DFT results

| compound | case | functional | remark | change in oxygen K-edge X-ray absorption onset energy from that of the same atom without the defect [eV] | O K-edge XAS centroid shift vs. the same atom in the defect-free structure [eV] |
|---|---|---|---|---|---|
| amorphous In-Ga oxide (In:Ga = 1:2) | O atom (of a hydroxyl; neighbours Ga at 1.85 Å (which has 4 O), In at 2.20 Å (6 O); H at 1.003 Å; 1.0 Å from the defect) at interstitial H (charge +1; as a hydroxyl; nearest metals Ga at 2.4 Å, Ga at 2.5 Å, In at 2.6 Å, Ga at 2.9 Å and In at 3.3 Å) | LAK with a full core hole on r²SCAN geometries | such values missed their lab check; a learned potential made the glass; includes a lasting rearrangement of the glass | 0.70 | 0.59 |